We ran r²SCAN+SOC on CaFeO2Cl in #12 and found that its orbital moment of Fe with magnetisation in the [0.54 1 −0.42] direction is 0.017 Bohr magnetons and its orbital moment of Fe with magnetisation in the [−0.13 1 0.15] direction is 0.017 Bohr magnetons.

When MnRhPt2 in #65 is calculated with r²SCAN+SOC, the anisotropy constant K is 2.24 MJ/m³ and the magneto-crystalline anisotropy energy E_MCA is 0.82 meV per magnetic atom.

When SrMg2Bi2 (10-11) [P-3m1] deposited on copper gallium telluride (103) [I-42d] is calculated with r²SCAN+rVV10 with HSE06 band edges (remark: this method missed its lab check), the E_v(film) - E_v(substrate) is 0.33 eV.

We ran r²SCAN+SOC on BaMg2Sn2 in #129 (remark: The undoped crystal's own electrons and holes change the coefficient by 10 μV/K or more up to 10²¹ per cm³ at 300 K, up to 10²¹ at 600 K and up to 10²¹ at 900 K, and the second set's often at heavier doping and lower temperature too. Those values, of which some even have their sign reversed, hang on the overlap, and on giving electrons and holes the same relaxation time. r2SCAN can close a real gap. HSE06 gives these bands no gap) and found that its intrinsic Seebeck coefficient at 600 K is 3 μV K⁻¹.

We ran r²SCAN+rVV10 on Tl2Hg2PdCl8 in #12 and found that its Tl quadrupolar asymmetry parameter η_Q is 0.13, its V_zz(Hg) is -50.9 ×10²¹ V/m², its Hg quadrupolar asymmetry parameter η_Q is 0.29, its magnitude of e²qQ/h at the Hg site is 477 MHz and its highest NQR transition frequency for Hg is 242 MHz.

We ran r²SCAN+rVV10 on non-crystalline Sb0.36Se0.64 and found that its average CN is 2.435.

We ran GW (G₀W₀@r²SCAN) on orthorhombic lanthanum yttrium oxide and found that its calculated minimum direct energy gap is 6.93 eV, its calculated band gap including spin-orbit coupling is 6.92 eV and its calculated smallest direct gap including spin–orbit coupling (SOC) is 6.93 eV.

We ran r2SCAN on Ca8Rh2Ir in #8 and found that its V_zz(Ir) is -5.71 ×10²¹ V/m², its Ir quadrupolar asymmetry parameter η_Q is 0.90, its magnitude of e²qQ/h at the Ir site is 113 MHz and its highest NQR transition frequency for Ir is 63.4 MHz.

We ran r²SCAN with HSE06 band edges on a Pm_Ca center in double perovskite Sr2CaWO6 in #14 (in the growth that favours it most) (remark: further charges may be stable) and found that its midgap formation energy is -1.18 eV.

We ran r2SCAN on HgCd(SeCN)4 in I-4 and found that its V_zz(Hg) is 5.97 ×10²¹ V/m², its Hg quadrupolar asymmetry parameter η_Q is 0.00, its magnitude of e²qQ/h at the Hg site is 55.8 MHz and its highest NQR transition frequency for Hg is 27.9 MHz.

When Nb6MnAl2 in P-62m is calculated with r²SCAN+SOC, the Mn orbital moment for magnetization along the c axis is 0.007 Bohr magnetons.

When the 193Ir Mössbauer spectrum of Fe5Ir in Cmmm is calculated with r2SCAN, the iridium quadrupole splitting Δ is 0.54 mm/s, the V_zz(Ir) is 3.47 ×10²¹ V/m² and the Ir quadrupolar asymmetry parameter η_Q is 0.30.

When electrons as charge carriers in MoTe2 (molybdenum ditelluride) in #187 is calculated with HSE06+SOC, the peak τ-scaled power factor σS²/τ at 300 K is 21 ×10¹⁰ W/(m K² s), the peak τ-scaled power factor σS²/τ at 600 K is 51 ×10¹⁰ W/(m K² s) and the peak τ-scaled power factor σS²/τ at 900 K is 74 ×10¹⁰ W/(m K² s).

We ran r2SCAN on Ti2MoFe in #123 and found that its mean spins by Hirshfeld partitioning (Fe) is 1.96 μB.

When an As_Ge center in yavapaiite-type BaGe(PO4)2 in #12 is calculated with r²SCAN with HSE06 band edges, the ZPL of the conduction-band-to-defect transition (initial charge state 0) is 3.27 eV, the lattice relaxation energy for electron capture by the 0 charge state is 1.63 eV, the mean energy of the phonons coupled to electron capture by a center of charge 0 is 91 meV, the PL peak position for radiative electron capture by the 0 charge state is 1.64 eV and the photoluminescence linewidth at 300 K for recombination of a conduction-band electron with the defect in charge state 0 is 0.93 eV.

When Cr2GeC MAX phase in P63/mmc is calculated with r²SCAN+SOC, the anisotropy constant K is -0.13 MJ/m³ and the magneto-crystalline anisotropy energy E_MCA is -0.020 meV per magnetic atom.